First-principles data

regular Hf-O bond near the interface of monoclinic HfO2(001) on amorphous SiO2, 0.3 Å into the monoclinic HfO2 from interface 1, total charge 0, reaction: Hf-O + H2 → Hf-H + H-O
functional: HISS
remark: one path at one site in one model; not checked against measurements
energy of the initial state relative to the neutral site alone and H2 in the gas: 0.05 eV
energy of the transition state relative to the neutral site alone and H2 in the gas: 1.83 eV
energy of the final state relative to the neutral site alone and H2 in the gas: 1.16 eV

oxygen vacancy near the a-SiO2/a-InGaZnO4 interface, 2.2 Å into the amorphous InGaZnO4 from interface 2, total charge 0, reaction: the O vacancy + H2 → 2 H on its cations
functional: RPBE
remark: one path at one site in one model; an end point may not be fully relaxed; not checked against measurements
energy of the initial state relative to the neutral site alone and H2 in the gas: 1.01 eV
energy of the transition state relative to the neutral site alone and H2 in the gas: 2.06 eV

O vacancy near the interface of SiO2-on-Si(001) (structure model 2), 1.4 Å into the Si from interface 1, total charge 0, reaction: Si-Si + H2 → Si-H + H-Si
functional: RPBE
remark: one path at one site in one model; may include a change elsewhere in the stack; the reactants have a lower arrangement; not checked against measurements
energy of the initial state relative to the neutral site alone and H2 in the gas: 0.43 eV

an O vacancy near the interface of SiO2 on the polar faces of 4H-SiC, 0.4 Å into the amorphous SiO2 from interface 2, the C face, (000-1), of 4H-SiC against SiO2, total charge 0, reaction: Si-C + H2 → Si-H + H-C
functional: r2SCAN
remark: one path at one site in one model; not checked against measurements
energy of the initial state relative to the neutral site alone and H2 in the gas: 0.69 eV
energy of the transition state relative to the neutral site alone and H2 in the gas: 1.47 eV
energy of the final state relative to the neutral site alone and H2 in the gas: -1.23 eV

non-defect Zn-O bond near the interface of a-In3GaZn2O8 covered by a-HfO2, 0.9 Å into the amorphous HfO2 from interface 1, total charge 0, reaction: Zn-O + H2 → Zn-H + H-O
functional: HSE06
remark: one path at one site in one model; the bonds that change differ from those named; not checked against measurements
energy of the initial state relative to the neutral site alone and H2 in the gas: 0.44 eV
energy of the transition state relative to the neutral site alone and H2 in the gas: 1.53 eV
energy of the final state relative to the neutral site alone and H2 in the gas: 0.52 eV

a regular Al-O bond near the interface of amorphous Al2O3 on bixbyite In2O3(001), 2.8 Å into the amorphous Al2O3 from interface 1, total charge 0, reaction: Al-O + H2 → Al-H + H-O
functional: r2SCAN+rVV10
remark: one path at one site in one model; the bonds that change differ from those named; not checked against measurements
energy of the initial state relative to the neutral site alone and H2 in the gas: 0.92 eV
energy of the transition state relative to the neutral site alone and H2 in the gas: 1.75 eV
energy of the final state relative to the neutral site alone and H2 in the gas: 1.13 eV

non-defect Al-O bond near the interface of a-In3GaZn2O8 covered by a-Al2O3, 0.1 Å into the amorphous In3GaZn2O8 from interface 1, total charge 0, reaction: Al-O + H2 → Al-H + H-O
functional: HISS
remark: one path at one site in one model; not checked against measurements
energy of the initial state relative to the neutral site alone and H2 in the gas: 0.72 eV
energy of the transition state relative to the neutral site alone and H2 in the gas: 3.00 eV
energy of the final state relative to the neutral site alone and H2 in the gas: 2.04 eV